Calculated properties

We ran LDA+SOC on AuAl (Pnma, #62) and found that its heat of formation is -0.49 eV per atom. When AuAl (phase not stated) is measured, the formation enthalpy is -77.4 kJ/mol, or -0.401 eV/atom (assumed ordered).
We ran MACE-MPA-0+D3(BJ) (machine-learned potential) on CdTiTeO<sub>6</sub> (P312, #149) and found that its heat of formation is -1.95 eV per atom.
When TaNO (I41md) is calculated with HSE06, the heat of formation is -1.97 eV per atom.
We ran WC on VPt<sub>4</sub> (I4/m, #87) (remark: doubtful: it includes the strain energy of another functional's geometry) and found that its heat of formation is -0.38 eV per atom.
We ran PET-OMat-S (machine-learned potential) on V<sub>3</sub>B<sub>2</sub> (P4/mbm, #127) and found that its heat of formation is -0.71 eV per atom. When it is measured, the formation enthalpy is -303.76 kJ/mol (298 K).
We ran HSE06 on Ag<sub>2</sub>Al (P2<sub>1</sub>/m, #11) (remark: doubtful: it includes the strain energy of another functional's geometry) and found that its heat of formation is -0.07 eV per atom.
When Pd<sub>4</sub>Au<sub>4</sub>Ag (I4/mmm, #139) is calculated with rev-vdW-DF2 (remark: doubtful: it includes the strain energy of another functional's geometry), the heat of formation is -0.08 eV per atom.
When GaAlSb<sub>2</sub> (Pca2<sub>1</sub>, #29) is calculated with rev-vdW-DF2 (remark: doubtful: it includes the strain energy of another functional's geometry), the heat of formation is -0.06 eV per atom.
When vacancy-ordered double perovskite Cs2HfBr6 (Fm-3m) is calculated with r2SCAN, the heat of formation is -2.05 eV per atom. Measurements on Cs2HfBr6 (Fm-3m) find a formation enthalpy of -1793 kJ/mol, or -2.065 eV/atom (298 K).
When Ca<sub>2</sub>SnTe<sub>3</sub> (P-3m1, #164) is calculated with optB86b-vdW (remark: doubtful: it includes the strain energy of another functional's geometry), the heat of formation is -1.22 eV per atom.
When BaSr<sub>2</sub>Ga<sub>2</sub>Si<sub>2</sub> (Immm, #71) is calculated with r2SCAN, the heat of formation is -0.57 eV per atom.
When BPSe<sub>4</sub> (I-4, #82) is calculated with TM, the heat of formation is -0.10 eV per atom.
When Ba<sub>2</sub>Mg<sub>2</sub>ScBi<sub>4</sub> (C2/m, #12) is calculated with r2SCAN+SOC (remark: doubtful: it includes the strain energy of another functional's geometry), the heat of formation is -0.83 eV per atom.
When MgCdZnHgS<sub>4</sub> (I-4, #82) is calculated with PBEsol, the heat of formation is -0.75 eV per atom.
We ran r2SCAN on Hf<sub>5</sub>In<sub>2</sub> (C2/m, #12) and found that its heat of formation is -0.15 eV per atom.
When SiSbS3 (R-3, No. 148) is calculated with SevenNet-l3i5+D3(BJ) (machine-learned potential), the heat of formation is -0.50 eV per atom.
We ran r2SCAN+rVV10 on Al2MnWO8 (Cmmm, No. 65) and found that its heat of formation is -2.67 eV per atom.
When Ru<sub>2</sub>Ni<sub>3</sub>Si<sub>5</sub> (Cmmm, #65) is calculated with MACE-MPA-0 (machine-learned potential), the heat of formation is -0.41 eV per atom.
We ran WC on CsRbNa<sub>4</sub>AsP (C2, #5) (remark: doubtful: it includes the strain energy of another functional's geometry) and found that its heat of formation is -0.33 eV per atom.
When InPS<sub>3</sub> (Immm, #71) is calculated with revTPSS (remark: doubtful: it includes the strain energy of another functional's geometry), the heat of formation is -0.23 eV per atom.
When Sn<sub>2</sub>Si<sub>5</sub>C<sub>6</sub>Ge (Cm, #8) is calculated with r2SCAN+rVV10+SOC (remark: doubtful: it includes the strain energy of another functional's geometry), the heat of formation is 0.19 eV per atom.
When Cu<sub>4</sub>MoSO<sub>10</sub> (Cm, #8) is calculated with vdW-DF-C09 (remark: doubtful: it includes the strain energy of another functional's geometry), the heat of formation is -1.15 eV per atom.
When Sc<sub>2</sub>GaTe (Cmcm, #63) is calculated with r2SCAN, the heat of formation is -1.04 eV per atom.
When MgYAg (P-62m, #189) is calculated with WC (remark: doubtful: it includes the strain energy of another functional's geometry), the heat of formation is -0.31 eV per atom.
We ran r2SCAN on Sr<sub>2</sub>AgGa (Amm2, #38) and found that its heat of formation is -0.34 eV per atom.
When Nb2MoSi (P42/mmc) is calculated with PBEsol, the heat of formation is -0.45 eV per atom.
When InAl4P2As3 (Imm2) is calculated with optB86b-vdW (remark: doubtful: it includes the strain energy of another functional's geometry), the heat of formation is -0.47 eV per atom.
We ran r2SCAN+rVV10 on Ir<sub>2</sub>IBr<sub>5</sub> (P1, #1) and found that its heat of formation is -0.59 eV per atom.
We ran SOGGA on Pt<sub>4</sub>In (Imma, #74) (remark: doubtful: it includes the strain energy of another functional's geometry) and found that its heat of formation is -0.22 eV per atom.
When La<sub>2</sub>Ti<sub>3</sub>MnB<sub>4</sub> (C222, #21) is calculated with MACE-MPA-0 (machine-learned potential), the heat of formation is -0.16 eV per atom.
When Y<sub>2</sub>LuSc<sub>3</sub>Pd<sub>6</sub> (Immm, #71) is calculated with vdW-DF2, the heat of formation is -0.95 eV per atom.
We ran LDA on Mn<sub>3</sub>Fe<sub>4</sub> (C2/m, #12) (remark: doubtful: it includes the strain energy of another functional's geometry) and found that its heat of formation is 0.08 eV per atom.